formula & symmetry & functional & remark & net magnetic moment μ [μB per atom] \\
\hline
tetragonal MgAu2S2 & I-42d, #122 & r2SCAN meta-GGA & - & 0.0 \\
orthorhombic K4TiRuO6 & Amm2, #38 & r2SCAN meta-GGA & - & 0.0 \\
NiPO2F3 & Cc & r²SCAN+U+rVV10 & - & 0.0 \\
tetragonal BaZnBiSb & I4/mmm, #139 & r2SCAN meta-GGA & - & 0.0 \\
tetragonal Cs2TeI4 & P4/mmm, #123 & r²SCAN+rVV10 & - & 0.0 \\
orthorhombic Sr2VO3Br & Pmmn, #59 & r²SCAN+U+rVV10 & - & 0.0 \\
YHBr & R-3m & rev-vdW-DF2 & - & 0.0 \\
CuAu2TaTe4 & P-42m & r²SCAN+rVV10 & - & 0.0 \\
rhombohedral cobalt orthotellurate & R3, #146 & r²SCAN+rVV10 & the magnetic order is undecided & 0.3 \\
orthorhombic ZrReP & Pnma, #62 & r2SCAN meta-GGA & - & 0.0 \\
monoclinic MnGeO4 & P21/c, #14 & r²SCAN+U & - & 0.0 \\
rhombohedral Cs4BiSbCl12 & R3m, #160 & r²SCAN+rVV10 & - & 0.0 \\
triclinic AgAu3O4 & P-1, #2 & vdW-DF3-opt2 & - & 0.0 \\
orthorhombic Mg2VNi3Sb3 & Imm2, #44 & r2SCAN meta-GGA & - & 0.0 \\
monoclinic Sb2AsS2 & C2/m, #12 & r²SCAN+D4 & - & 0.0 \\
BaP3 & C2/m & r²SCAN+rVV10 & - & 0.0 \\